Computed values

formula; symmetry; system; method; remark; energy ħω_pl of the lowest plasma resonance (highest-conductivity or mean polarisation) [eV]
TiTa5C6; C2/m, monoclinic; -; r²SCAN, for the best-conducting or the mean polarisation; above a zero of ε1 at 2.38 eV that is too damped to count; 23.97
ZnAl; I41md, tetragonal; -; r²SCAN, for the best-conducting or the mean polarisation; -; 14.32
TlCu4S3; P4/mmm, tetragonal; -; r²SCAN, for the best-conducting or the mean polarisation; -; 0.89
LiHf2ZrN4; P4/mmm; -; r²SCAN, for the best-conducting or the mean polarisation; -; 1.80
cubic perovskite CaNiH3; -; -; r²SCAN, for the best-conducting or the mean polarisation; -; 1.96
TiVC; I-42d, tetragonal; -; r²SCAN, for the best-conducting or the mean polarisation; above a zero of ε1 at 1.31 eV that is too damped to count; 15.77
Ac4AsS3; C2/m, monoclinic; -; r²SCAN, for the best-conducting or the mean polarisation; -; 2.10
Cu2AlO2; P-3m1; -; r²SCAN, for the best-conducting or the mean polarisation; above a zero of ε1 at 0.40 eV that is too damped to count; 20.40
Pr3Th4N7; R3, rhombohedral; -; r²SCAN, for the best-conducting or the mean polarisation; -; 2.09
LaTiN2; P4/nmm; -; r²SCAN+rVV10, for the best-conducting or the mean polarisation; above a zero of ε1 at 0.69 eV that is too damped to count; 2.20
Na2TlW2Mo2O12; P42/nnm; wavelength: 555, thickness: 200; PBEsol, for the best-conducting or the mean polarisation; -; 1.89
BaAl4; I4/mmm, tetragonal; -; r²SCAN, for the best-conducting or the mean polarisation; above a zero of ε1 at 1.22 eV that is too damped to count; 11.83